Crystal; Space group; Case; Theory; Remark; Result
orthorhombic antimony(III) selenide; -; chromium incorporated on the antimony sublattice, Wyckoff position 4c, coordinated by 5 Se at an average distance of 2.84 Å; HSE06; this charge state isn't settled; "nearest-neighbour distance d_NN of Cr (neighbour: Se), charge 0 2.42 Å; magnitude of the Cr displacement from its lattice site for defect charge 0 0.36 Å; nearest-neighbour distance d_NN of Cr (neighbour: Se), charge -1 2.63 Å; magnitude of the Cr displacement from its lattice site for defect charge -1 0.29 Å"
rock-salt PbSe; Fm-3m; interstitial Cr; r2SCAN+rVV10; -; "nearest-neighbour distance d_NN of Cr (neighbour: Se), charge +2 2.53 Å; nearest-neighbour distance d_NN of Cr (neighbour: Se), charge +1 2.61 Å"